First-principles data

r2SCAN+rVV10 gives orthorhombic Sb (Cmce) an exfoliation energy (E_exf) of 29.2 meV/Å², an E_exfoliation of 151 meV/atom and an ionization potential of the 2D sheet of 4.10 eV.

r2SCAN+rVV10 predicts that NbS2F2 (P-1) has an exfoliation energy (E_exf) of 16.3 meV/Å², an E_exfoliation of 45 meV/atom, an ionization potential of the 2D sheet of 5.73 eV and a χ (monolayer) of 3.82 eV.